Simulation summary

When BaLaNi2 (Amm2) is calculated with r2SCAN, the average QTAIM charge of Ba is 1.00 e, the average QTAIM charge of La is 1.07 e and the average QTAIM charge of Ni is -1.03 e.
We ran r2SCAN on In5Ga4Sn2 (C2/m) and found that its average QTAIM charge of In is 0.11 e, its average QTAIM charge of Ga is -0.12 e and its average QTAIM charge of Sn is -0.02 e.
We ran r2SCAN on MgPd4Sn3 (I4/mmm) and found that its average QTAIM charge of Mg is 1.62 e, its average QTAIM charge of Pd is -0.73 e and its average QTAIM charge of Sn is 0.44 e.
When ScMg2Au2 (Pmmn) is calculated with r2SCAN, the average QTAIM charge of Sc is 1.62 e, the average QTAIM charge of Mg is 1.50 e and the average QTAIM charge of Au is -2.31 e.
We ran r2SCAN on MgTi2Rh5B2 (P4/mbm) and found that its average QTAIM charge of Mg is 1.58 e, its average QTAIM charge of Ti is 1.54 e, its average QTAIM charge of Rh is -0.92 e and its average QTAIM charge of B is -0.03 e.
When Ca2Pd3Ga4Si (P-4m2) is calculated with r2SCAN, the average QTAIM charge of Ca is 1.42 e, the average QTAIM charge of Pd is -1.00 e, the average QTAIM charge of Ga is 0.13 e and the average QTAIM charge of Si is -0.36 e.
When Ca3Ni2In2 (Pbcm) is calculated with r2SCAN, the average QTAIM charge of Ca is 1.32 e, the average QTAIM charge of Ni is -0.98 e and the average QTAIM charge of In is -0.99 e.
When Sn(SCN)2 (P-1) is calculated with r²SCAN+rVV10, the average QTAIM charge of Sn is 1.36 e, the average QTAIM charge of C is 0.55 e, the average QTAIM charge of N is -1.46 e and the average QTAIM charge of S is 0.23 e.
We ran r²SCAN+rVV10 on Sn(SCN)F (Pnma) and found that its average QTAIM charge of Sn is 1.51 e, its average QTAIM charge of C is 0.55 e, its average QTAIM charge of N is -1.46 e, its average QTAIM charge of S is 0.20 e and its average QTAIM charge of F is -0.80 e.
When SrLaRh2Ga4 (Amm2) is calculated with r2SCAN, the average QTAIM charge of Sr is 1.33 e, the average QTAIM charge of La is 1.44 e, the average QTAIM charge of Rh is -1.20 e and the average QTAIM charge of Ga is -0.10 e.
When La2O (P4/mmm) is calculated with r2SCAN, the average QTAIM charge of La is 0.73 e and the average QTAIM charge of O is -1.47 e.
When ScNbC (Pmmn) is calculated with r2SCAN, the average QTAIM charge of Sc is 1.35 e, the average QTAIM charge of Nb is 0.78 e and the average QTAIM charge of C is -2.13 e.
We ran r²SCAN+U+rVV10 on TlMoH2Br8 (P-1) and found that its average QTAIM charge of Tl is 0.87 e, its average QTAIM charge of Mo is 1.71 e, its average QTAIM charge of H is 0.21 e and its average QTAIM charge of Br is -0.37 e.
When Y2MgFe (P4/mmm) is calculated with r2SCAN, the average QTAIM charge of Y is 1.19 e, the average QTAIM charge of Mg is -0.52 e and the average QTAIM charge of Fe is -1.87 e.
When NpO2(IO3) (Pna21) is calculated with r2SCAN, the average QTAIM charge of Np is 2.75 e, the average QTAIM charge of I is 2.69 e and the average QTAIM charge of O is -1.09 e.
We ran r2SCAN on ZrAu (P4/mmm) and found that its average QTAIM charge of Zr is 1.44 e and its average QTAIM charge of Au is -1.44 e.